Computed values

Within DFT (r2SCAN), Be on Ga's site next to interstitial H in zinc-blende GaSb (space group F-43m) (charge 0, C3v symmetry) is found to have a length of the Be–H bond at the defect center in a supercell of 64 lattice sites with single-k-point sampling of 1.575 angstrom and a net μ_spin of 0 Bohr magnetons.